compound  symmetry  case  functional  mean nearest-neighbour distance [Å]  separation of the film's two opposite outermost atomic planes [Å]  minimum nearest-neighbour distance [Å]
ferroelectric lithium tantalate  R3c, #161  (11-20) surface, film 10.4 angstroms in thickness  GGA-PBE  1.906  9.832  1.803